DFT results

Calculations on a Ga atom (neighbours O at 1.84, 1.84 and 1.90 Å; nearest metal Zn at 3.03 Å; 1.73 Å from the defect) with the most spin in its sphere at an O vacancy (charge +1; the missing O was bonded to 1 Ga and 2 Zn; nearest metals Ga at 1.7 Å, Zn at 2.1 Å, Zn at 2.4 Å, Ga at 3.2 Å and Ga at 3.4 Å) in amorphous InGaZnO4 with HSE06 on r2SCAN geometries (remark: a learned potential made the glass; it may ionize in a larger cell; this form is never the stable one in HSE06) yield a s-like net spin within the atom's PAW radius of 0.110 electrons, a p-orbital spin population in the atom's PAW sphere of 0.098 electrons and a local d spin magnetization in the PAW sphere of 0.008 electrons.